p(2×2) asymmetric-dimer phase of clean Si0.5Ge0.5(100), surface Ge atom (bonded to 2 Si and Ge, and to F of the adsorbate; 0.5 Å below the adsorbate-free surface's top heavy atom) beside reacted SF6 (split into F3S (on Ge), F (on Ge) and 2 × F (on Si)), coverage 0.82 × 10¹⁴ cm⁻²
functional: HSE06 ΔSCF on r2SCAN+rVV10 geometries
remark: its lab check passed, but had no case like this; one random arrangement of the alloy; a 3p hole stands in for the 3d one; other products may be lower
Ge 3d5/2 binding energy (referenced to the vacuum level of the adsorbate-free surface, calibrated to one measured line): 34.69 eV
XPS chemical shift of Ge 3d5/2 from the substrate component: 0.75 eV

clean β-Si3N4(0001) surface, Ge atom (bonded to 4 H) of intact adsorbed GeH4, coverage 0.67 × 10¹⁴ cm⁻²
functional: HSE06 ΔSCF on r2SCAN+rVV10 geometries
remark: its lab check passed, but had no case like this; the surface is metastable, as it has a lower form; a 3p hole stands in for the 3d one; at best metastable, as a reacted form is lower
Ge 3d5/2 binding energy (referenced to the vacuum level of the adsorbate-free surface, calibrated to one measured line): 36.73 eV

bare Ge(100), with buckled dimers (p(2×2)), surface Ge atom (bonded to 3 Ge, and to Hf of the adsorbate; 0.4 Å below the adsorbate-free surface's top heavy atom) beside intact adsorbed HfCp(NMe2)3, coverage 0.78 per nm²
functional: HSE06 ΔSCF on r2SCAN+rVV10 geometries
remark: its lab check passed, but had no case like this; partly dissociated, with a bond stretched by over 18%; a 3p hole stands in for the 3d one
Ge 3d5/2 binding energy (referenced to the vacuum level of the adsorbate-free surface, calibrated to one measured line): 33.22 eV
XPS chemical shift of Ge 3d5/2 from the substrate component: -0.60 eV

hydroxylated monoclinic HfO2(-111), with 2.3 terminal OH and 2.3 bridging OH per nm², Ge atom (bonded to 4 Cl, and to 2 O of the surface) of intact adsorbed GeCl4, coverage 0.76 per nm²
functional: PBEsol ΔSCF on r2SCAN+rVV10 geometries
remark: its lab check passed, but had no case like this; a 3p hole stands in for the 3d one; at best metastable, as a reacted form is lower
Ge 3d5/2 binding energy (referenced to the vacuum level of the adsorbate-free surface, calibrated to one measured line): 36.66 eV